Computed values

At the r²SCAN+rVV10 level, aniline adsorbed on clean IrO$_2$(110) (not dissociated, surface concentration 0.83E14 cm-2) (remark: the thin slab distorts) shows a net Bader charge on the adsorbate of 0.46 e and a work function change on adsorption of -1.31 eV.